First-principles data

the reaction AlF2* → AlF* + F* on Rh(211) by rev-vdW-DF2 (remark: this method puts whole depositions too far uphill) => reaction energy for separately adsorbed reactants and products 0.30 eV
one Zr atom on free-standing graphene with a single C vacancy whose 3 rim atoms are replaced by N, where it lands by r2SCAN+rVV10 (remark: this method missed its lab check) => out-of-plane distance from the centre plane of the sheet 1.28 angstrom
a-InGaZnO₄ at a low density of 4.75 g/cm³, Ga atom (bonded to 4 O at 1.81 to 1.89 Å) (the 4th highest in coupling of 4 such), no defects, quench #8 by LAK on r2SCAN geometries (remark: such values missed their lab check; a learned potential made the glass) => quadrupole interaction constant C_Q of the ⁷¹Ga nucleus -13.9 MHz
mixed H/Br-terminated Si(100)-(2×1), made from the one-H-per-dimer-atom surface by replacing 3.4 H per nm² with Br, 1.18 nm² supercell by r2SCAN+rVV10 => N_broken (back bonds, per cell) 0.0
the reaction cyclo[CCH(O)CH2CH2CHCHCH2CH2]* → cyclo[CCH(O)CH2CH2CCHCH2CH2]* + H* on Ir(111) by harmonic transition-state theory on optB88-vdW//rev-vdW-DF2 (remark: the same calculation in rev-vdW-DF2 missed its lab check on barriers) => base-10 logarithm of the forward reaction rate constant in s⁻¹ at 200 °C 13.0, base-10 logarithm of the forward reaction rate constant in s⁻¹ at 300 °C 13.0, base-10 logarithm of the forward reaction rate constant in s⁻¹ at 400 °C 13.1, log10 kb (s⁻¹ per site, unit coverages) at 300 °C 7.3
reaction cyclo[C(CH3)(NCH3)N(CH3)Si]* → SiN(C(CH3)(NCH3))(CH3)* on Ru(10-11) by rev-vdW-DF2 (remark: this method missed its lab check; a pose with a barely broken bond is lower; DFT didn't follow the whole path) => barrier height from the adsorbed reactant to the transition state 0.54 eV
Ba₃Ti₂O₇ in the Ruddlesden-Popper structure, (001) film at +2% biaxial strain, space group Fmm2 by GGA-PBEsol (remark: not checked against measurements) => lowest optical phonon frequency at q = 0 (24-atom cell, no non-analytic correction) 76 cm-1, frequency of the highest zone-center optical mode (24 atoms per cell, no LO/TO splitting) 737 cm-1
porous OSG (SiCOH) network of composition Si₂₇C₁₈O₄₅H₅₄ with three Si atoms for every two methyl groups, one NH3 molecule, bottleneck of one cell, centre to nearest atom in the undisturbed glass: 1.95 Å, closest contact: H–H 2.35 Å, transition state by r2SCAN+rVV10 (remark: the glass is a bond-switching model; what the saddle joins is unconfirmed; one of the path's saddles is unconfirmed, so the barrier may be too low; a lower path may be missing) => harmonic vibrational frequency of the guest's 7th highest mode with the glass atoms frozen 220 cm-1, harmonic vibrational frequency of the guest's 8th highest mode with the glass atoms frozen 140 cm-1, harmonic vibrational frequency of the guest's 9th highest mode with the glass atoms frozen 120 cm-1, harmonic vibrational frequency of the guest's 10th highest mode with the glass atoms frozen 80 cm-1, harmonic vibrational frequency of the guest's 11th highest mode with the glass atoms frozen 70 cm-1
amorphous In-Ga-Zn-O (In:Ga:Zn = 1:1:2), O atom (bonded to 1 In and 2 Ga at 1.82 to 2.15 Å), no defects, quench #6 by r2SCAN with semicore states (remark: such values missed their lab check; a learned potential made the glass) => ¹⁷O quadrupole coupling C_Q (eQV_zz/h) 4.07 MHz
free-standing HfO₂ slab (parent phase: monoclinic P21/c, orientation: (110), cation layers: 8), unpassivated by r2SCAN+rVV10 (remark: not checked against measurements) => effective coordination number (ECoN) of cation layer 1, counted from the surface (average of the two surfaces) 5.3, effective coordination number (ECoN) of cation layer 2, counted from the surface (average of the two surfaces) 6.5, effective coordination number (ECoN) of cation layer 3, counted from the surface (average of the two surfaces) 6.7, effective coordination number (ECoN) of cation layer 4, counted from the surface (average of the two surfaces) 6.7
amorphous SiO2 with 4.1 OH per nm², reaction PhSH → SPh* + H* (by S-H scission, opening one of the surface's Si-O bonds; PhSH = benzenethiol), 1.45 nm² cell by optB88-vdW//r2SCAN+rVV10 (remark: not checked against measurements; one patch of a glass that a learned potential made; the slab has a lower form) => energy of the adsorbed products relative to the separated reactants 0.06 eV
Al₇BN₈ (space group Cm, No. 8), vanadium-on-aluminum substitution, alloy with ordered site occupancy, 4b crystallographic site with 4 adjacent nitrogen atoms, 1.90 Å away on average by DD-RSH-CAM (remark: a charge may not be stable; this method missed its lab check on levels) => 0–0 transition energy for electron capture starting from charge state +1 3.59 eV, E_rel (e⁻ capture at q = +1) 0.96 eV, mean phonon energy Eph for capture of an electron by the +1 charge state 95 meV, lower limit of the Huang-Rhys parameter for electron capture at q = +1 10.0, classical barrier for nonradiative electron capture in the +1 charge state 1.80 eV, luminescence peak if a centre of charge +1 captures an electron radiatively 2.63 eV
BHI2 adsorbed on Cu(111) by detailed balance with unit sticking on r2SCAN+rVV10//rev-vdW-DF2 (remark: the same calculation in rev-vdW-DF2 missed its lab check on binding energies; some starts fell apart, so it may be short-lived) => log₁₀ of the desorption rate coefficient in s⁻¹ at 200 °C 7.8, log₁₀ of the desorption rate coefficient in s⁻¹ at 300 °C 9.2, log₁₀ of the desorption rate coefficient in s⁻¹ at 400 °C 10.2
surface reaction NH₃* + F* → NH₂* + HF* on the Si-terminated NiSi₂(111) surface by r2SCAN+rVV10//rev-vdW-DF2 (remark: not checked against measurements) => reaction energy for separately adsorbed reactants and products 1.52 eV
[PtCl₃(OH)]2− in water, singlet with a square-planar ligand arrangement by ωB97M-V/SMD//B3LYP-D4 with 12 explicit outer waters => net intrinsic atomic orbital charge of the outer-sphere water molecules -0.43 e
Si substituting for Sc at the Σ11 (113)[1-10] symmetric tilt grain boundary in L12 Al3Sc, substituting on the most open Sc site, one solute atom per 1.11 nm² by r²SCAN (remark: not checked against measurements; the solute relaxes over 1 Å off that site) => bulk-to-segregation-site energy difference for the solute, substitutional in bulk Al₃Sc as reference (negative = exothermic segregation) -0.37 eV